Simulation summary

LAK on r2SCAN geometries predicts that a Zn atom (bonded to 4 O; to 3 O without the defect; 2.88 Å from the defect) at an O vacancy holding one H (charge -1; as H on metal; the missing O was bonded to 1 In and 3 Zn; nearest metals Zn at 1.7 Å, Zn at 1.9 Å, In at 2.1 Å, Zn at 2.6 Å and Zn at 2.9 Å) in amorphous InZnO_x (In/Zn = 1/5) (remark: such values missed their lab check; a learned potential made the glass; it may ionize in a larger cell; metals trap two of the electrons, and in HSE06 such forms are almost never as stable as charge +1) has a ⁶⁷Zn quadrupolar coupling constant C_Q of 14.5 MHz.
r2SCAN meta-GGA gives a Zn atom (bonded to 3 O; to 4 O without the defect; 2.38 Å from the defect) at an O vacancy holding one H (charge +1; as H on metal; the missing O was bonded to 4 Zn; nearest metals Zn at 1.7 Å, Zn at 1.9 Å, Zn at 2.1 Å, Zn at 2.4 Å and Zn at 3.4 Å) in amorphous Ga-Zn oxide (Ga:Zn = 1:2) (remark: such values missed their lab check; a learned potential made the glass) a ⁶⁷Zn quadrupolar coupling constant C_Q of 46.6 MHz and a η$_Q$ of 0.61.
r2SCAN meta-GGA gives a Zn atom (bonded to 5 O; to 4 O without the defect; 3.88 Å from the defect) at an O vacancy (charge 0; the missing O was bonded to 1 In, 1 Ga and 1 Zn; nearest metals Zn at 1.5 Å, In at 1.6 Å, Ga at 2.6 Å, Ga at 3.3 Å and In at 3.7 Å) in a-InGaZnO$_4$ model prepared by cooling at 3 K/ps (remark: such values missed their lab check; a learned potential made the glass) a ⁶⁷Zn quadrupolar coupling constant C_Q of 9.5 MHz and a η$_Q$ of 0.67.
HSE06 on r2SCAN geometries gives a Zn atom (bonded to 4 O; 2.89 Å from the defect) at an O vacancy (charge 0; the missing O was bonded to 1 In and 3 Zn; nearest metals In at 1.5 Å, Zn at 1.9 Å, Zn at 2.2 Å, Zn at 2.9 Å and Zn at 3.3 Å) in amorphous In-Zn oxide (In:Zn = 1:1) (remark: such values missed their lab check; a learned potential made the glass) a ⁶⁷Zn quadrupolar coupling constant C_Q of 47.9 MHz.
LAK on r2SCAN geometries predicts that a Zn atom (bonded to 4 O; 3.82 Å from the defect) at an O vacancy (charge 0; the missing O was bonded to 2 Ga and 1 Zn; nearest metals Zn at 1.4 Å, Ga at 1.7 Å, Ga at 3.0 Å, Ga at 3.1 Å and Ga at 3.4 Å) in amorphous GaZnO_x (Ga/Zn = 1/1) (remark: such values missed their lab check; a learned potential made the glass) has a ⁶⁷Zn quadrupolar coupling constant C_Q of -28.7 MHz.
HSE06 on r2SCAN geometries predicts that a Zn atom (with a share of the trapped electrons; neighbours O at 2.03, 2.08 and 2.10 Å; nearest metal Zn at 2.44 Å; 1.54 Å from the defect) at an O vacancy (charge 0; the missing O was bonded to 4 Zn; nearest metals Zn at 1.5 Å, Zn at 1.7 Å, Zn at 2.4 Å, Zn at 2.9 Å and Zn at 3.0 Å) in amorphous GaZnO_x (Ga/Zn = 1/5) (remark: such values missed their lab check; a learned potential made the glass; includes a lasting rearrangement of the glass) has a ⁶⁷Zn quadrupolar coupling constant C_Q of -10.7 MHz and a η$_Q$ of 0.57.
LAK on r2SCAN geometries predicts that a Zn atom (bonded to 4 O; 3.92 Å from the defect) at an O vacancy (charge 0; the missing O was bonded to 3 Zn; nearest metals Zn at 1.6 Å, Zn at 1.7 Å, Zn at 2.1 Å, Zn at 3.0 Å and Zn at 3.0 Å) in amorphous In-Ga-Zn oxide (In:Ga:Zn = 1:1:4) (remark: such values missed their lab check; a learned potential made the glass) has a ⁶⁷Zn quadrupolar coupling constant C_Q of -13.1 MHz.
HSE06 on r2SCAN geometries predicts that a Zn atom (bonded to 4 O; 2.27 Å from the defect) at interstitial H (charge -1; as a hydroxyl; nearest metals Zn at 2.3 Å, Zn at 2.4 Å, Ga at 2.6 Å, Zn at 2.6 Å and In at 3.0 Å) in a-InGaZnO (In:Ga:Zn = 1:3:6) (remark: such values missed their lab check; a learned potential made the glass; metals trap two of the electrons, and in HSE06 such forms are almost never as stable as charge +1; includes a lasting rearrangement of the glass) has a ⁶⁷Zn quadrupolar coupling constant C_Q of -28.3 MHz.
LAK on r2SCAN geometries predicts that a Zn atom (bonded to 4 O; 2.48 Å from the defect) at interstitial H (charge +1; as a hydroxyl; nearest metals Zn at 2.5 Å, In at 2.6 Å, In at 2.6 Å, Zn at 2.7 Å and In at 2.8 Å) in amorphous InZnO_x (In/Zn = 2/1) (remark: such values missed their lab check; a learned potential made the glass) has a ⁶⁷Zn quadrupolar coupling constant C_Q of 23.7 MHz.
HSE06 on r2SCAN geometries gives a Zn atom (bonded to 4 O; 3.15 Å from the defect) at an O vacancy holding two H (charge 0; as two H on metals; the missing O was bonded to 4 Zn; nearest metals Zn at 1.7 Å, Zn at 2.0 Å, Zn at 2.5 Å, Zn at 3.1 Å and Zn at 3.4 Å) in amorphous InZnO_x (In/Zn = 1/3) (remark: such values missed their lab check; a learned potential made the glass; includes a lasting rearrangement of the glass) a ⁶⁷Zn quadrupolar coupling constant C_Q of -11.3 MHz.
r2SCAN meta-GGA gives a Zn atom (bonded to 4 O; 2.81 Å from the defect) at interstitial H (charge -1; as H on metal; nearest metals Zn at 1.6 Å, Zn at 1.7 Å, In at 2.8 Å, Zn at 2.8 Å and Zn at 3.3 Å) in amorphous InZnO_x (In/Zn = 1/2) (remark: such values missed their lab check; a learned potential made the glass; usually not the lowest form at this charge) a ⁶⁷Zn quadrupolar coupling constant C_Q of -19.8 MHz and a η$_Q$ of 0.39.